Compound & Symmetry & Theory & Result \\
\hline
W3Pt2 & P63/mmc, no. 194 & vdW-DF-C09 & density of states within about 0.2 eV of the Fermi energy 1.175 states/eV per atom \\
MoFe3B4 & Cc & DFT (r2SCAN) & ΔEf -0.2 eV/atom \\